First-principles data

We ran HSE06 on TaSeCl (P21/m) and found that its computed electronic band gap is 0.23 eV. We ran r2SCAN+rVV10 on AuYCaTe3 (Pnma) and found that its ΔE_f is -1.33 eV atom⁻¹. When Au2RbCs (Amm2) is calculated with r2SCAN + SOC, the valence-band spin splitting is 88 meV and the spin splitting of the conduction band is 35 meV. When AlTi2C (R-3m) is calculated with r²SCAN, the real permittivity ε′ at 633 nm is 6.8 and the ε″(633 nm) is 21. We ran r2SCAN+U+rVV10 on NiCaKCl6 (C2) and found that its net magnetization is 0.00 μB per atom. When BiPd5Mg6 (Immm) is calculated with r²SCAN, the principal component of the electric field gradient at the bismuth site is 15.2 ×10²¹ V/m², the EFG asymmetry parameter η at the Bi site is 0.10, the unsigned quadrupole coupling constant (QCC) of Bi is 155 MHz and the highest Bi NQR frequency is 25.8 MHz. We ran r2SCAN+rVV10 on TcRb2I2Br4 (C2/m) and found that its Tc spin moment magnitude (with SOC) is 2.20 Bohr magnetons. We ran r²SCAN on Ti2IrZn (P4/mmm) (remark: metallic, and in good metals electrons carry most of the heat) and found that its K/G is 3.23, its longitudinal elastic wave velocity (v_l) is 5.10 km s⁻¹, its transverse speed of sound is 2.39 km s⁻¹, its mean sound speed is 2.69 km s⁻¹, its θ_D is 325 K and its minimum lattice thermal conductivity is 0.90 W/m-K. We ran r²SCAN on In5Ca6Ge (Cmmm) and found that its mean Ca Bader volume is 15.3 Å^3, its mean In Bader volume is 39.4 Å^3 and its mean Ge Bader volume is 39.5 Å^3. When InPd3Ba2 (R-3m) is calculated with r²SCAN, the CIELAB lightness is 74, the color coordinate a* is -4, the color parameter b* is 3 and the chroma (C*_ab) is 5. When CdSr3F8 (I4/mmm) is calculated with r²SCAN, the energy above the convex hull is 17 meV atom⁻¹, the E_coh per atom is 4.91 eV atom⁻¹ and the theoretical density is 4.75 g/cm^3. When C11H16N4O (P-1) is calculated with r2SCAN+rVV10, the electron effective mass m* is 3.20 m0. When RuTiZr (P4/nmm) is calculated with r²SCAN, the absorptive part of the interband relative permittivity at 0.5 eV is 91, the absorptive part of the interband relative permittivity at 0.75 eV is 34, the absorptive part of the interband relative permittivity at 1 eV is 25, the absorptive part of the interband relative permittivity at 1.25 eV is 29, the absorptive part of the interband relative permittivity at 1.5 eV is 27 and the absorptive part of the interband relative permittivity at 2 eV is 26. We ran r²SCAN on NiZr2As2 (P6_3/mmc) (remark: metallic, and in good metals electrons carry most of the heat) and found that its κ_el at 300 K from the Wiedemann–Franz relation is 18 W/m-K, its K/G is 2.00, its longitudinal elastic wave velocity (v_l) is 5.75 km s⁻¹, its transverse speed of sound is 3.15 km s⁻¹, its mean sound speed is 3.51 km s⁻¹, its θ_D is 402 K and its minimum lattice thermal conductivity is 0.99 W/m-K. When CrCmS3 (Pnma) is calculated with HSE06, the computed lowest direct bandgap is 1.18 eV and the computed SOC-corrected band gap is 1.16 eV. We ran r²SCAN on L10 GaTi (P4/mmm) and found that its N_3d(E_F) of Ti in states/(eV·Ti atom) is 1.02, its N_4s(E_F) of Ga in states/(eV·Ga atom) is 0.014 and its N_4p(E_F) of Ga in states/(eV·Ga atom) is 0.14. We ran r²SCAN on AuGd2Ge (Amm2) and found that its net magnetization is 3.67 μB per atom. We ran r²SCAN on SrAs2F12 (I-42d) and found that its first-neighbor distance r(As–F) is 1.70 Å and its first-neighbor distance r(Sr–F) is 2.47 Å. We ran r2SCAN+rVV10 on Mg2Ba2Sb3 (C2/m) and found that its energy above the convex hull is 0.0 meV atom⁻¹, its E_coh per atom is 3.39 eV atom⁻¹, its theoretical density is 4.80 g/cm^3 and its E_form (SOC) is -1.035 eV atom⁻¹. We ran r²SCAN on BaNa4Br6 (Cmcm) and found that its r2SCAN band gap before spin-orbit correction is 4.81 eV. When Ba3IrIn (P21/c) is calculated with r²SCAN, the ΔE_f is -0.34 eV atom⁻¹. When K3CuC4N4 (R3c) is calculated with r²SCAN, the compression modulus is 18 GPa. We ran r2SCAN+rVV10 on PuNa2Se3 (C2/m) and found that its mean Na Bader volume is 9.6 Å^3, its mean Pu Bader volume is 19.9 Å^3 and its mean Se Bader volume is 38.0 Å^3. We ran r2SCAN shifted to the HSE06 gap + SOC on RbK2Ag3Bi2 (R-3m) and found that its zero-frequency electronic refractive index is 3.14, its high-frequency dielectric constant ε_∞ is 9.85, its n at 589 nm is 4.50, its optical birefringence (λ → ∞) is 0.146, its refractive-index anisotropy at 589 nm is 0.682 and its direct absorption edge (α = 1 μm⁻¹) is 1.22 eV.